[PBEsol] Ba2 Mo1 O4 (I4/mmm), V(O)^{0} center (next to 2 Mo), 35-atom cell, μi = μi(pure element): defect formation enthalpy ΔHf = 5.88 eV
[r2SCAN] K2 Li2 Sn1 Te4 (Fmm2): CBM effective mass = 0.44 m_e
[PET-OMAD-S (machine-learned potential)] ordered Hf0.5Ti1.5Ge (Fmm2): elastic stiffness coefficient c44 = 72.04 GPa, ν (Hill average) = 0.302, longitudinal acoustic velocity (polycrystalline average) = 5.056 km s⁻¹, shear sound speed (polycrystalline) = 2.692 km s⁻¹, θD from elastic constants = 351.4 K
[PBEsol] NbMoCN (P-6m2), neutral Nb-on-Mo antisite, 32-atom cell: DOS near EF (about ±0.4 eV) = 0.367 states/eV per atom